{"compound": "orthorhombic C3H5N3O8", "space_group": "Cmc2_1", "method": "r2SCAN+rVV10", "remark": "doubtful", "hole mass (harmonic mean over directions) [m_e]": 5.830}
{"compound": "orthorhombic Sn2Pb5S7", "space_group": "Immm", "method": "r2SCAN meta-GGA", "remark": "doubtful: the gap is so narrow that the bands may be inverted", "hole mass (harmonic mean over directions) [m_e]": 0.100}
{"compound": "triclinic C11H20N2O3", "space_group": "P1", "system": "under 2 GPa pressure", "method": "r2SCAN+D4", "remark": "doubtful", "hole mass (harmonic mean over directions) [m_e]": 4.312}
{"compound": "monoclinic TiPbAs2O8", "space_group": "C2/m", "system": "(010)-plane biaxial strain: +1.5%", "method": "r2SCAN meta-GGA", "remark": "doubtful", "hole mass (harmonic mean over directions) [m_e]": 1.223}
{"compound": "SrZrTi2O7", "space_group": "C2", "system": "on the lattice of CaZrTi2O7", "method": "optB86b-vdW", "hole mass (harmonic mean over directions) [m_e]": 1.968}
{"compound": "monoclinic Cu4Mg2SiGeS6Se2", "space_group": "Cm", "system": "under 10 GPa pressure", "method": "LAK", "hole mass (harmonic mean over directions) [m_e]": 0.639}
{"compound": "C11H8BrN3O", "space_group": "P-1", "system": "at 2 GPa", "method": "r2SCAN+rVV10", "remark": "doubtful", "hole mass (harmonic mean over directions) [m_e]": 2.024}
{"compound": "ZrSnS2Se2", "space_group": "P3m1", "system": "+2.4% biaxial strain in the (0001) plane", "method": "r2SCAN+D3(BJ)", "hole mass (harmonic mean over directions) [m_e]": 0.680, "energy relative to the unstrained cell [meV/atom]": 12.33, "mean in-plane stress, positive in tension [GPa]": 3.303}
{"compound": "hexagonal YLaO3", "space_group": "P-6m2", "system": "(0001)-plane biaxial strain: +1.6%", "method": "r2SCAN meta-GGA", "hole mass (harmonic mean over directions) [m_e]": 1.669, "energy relative to the unstrained cell [meV/atom]": 6.508, "mean in-plane stress, positive in tension [GPa]": 3.293}
{"compound": "monoclinic SbIn3Te6", "space_group": "P2_1/m", "method": "vdW-DF-cx", "hole mass (harmonic mean over directions) [m_e]": 0.544}
{"compound": "monoclinic Ag3Li2KO6", "space_group": "C2/m", "method": "GGA-PBEsol", "remark": "doubtful", "hole mass (harmonic mean over directions) [m_e]": 3.971}
{"compound": "orthorhombic TiAu2K2Se4", "space_group": "C222", "method": "rSCAN", "hole mass (harmonic mean over directions) [m_e]": 0.562, "median energy of the optical transitions [eV]": 4.209}